The (010) surface of NbCo6Al5 in Cmmm (12.2 Å film) was studied in PBEsol, where its computed band gap equals 0.00 eV.
The (11-20) surface of IrCo2Pt in R-3m (5.3 Å film) was studied in HSE06, where its computed band gap equals 0.00 eV.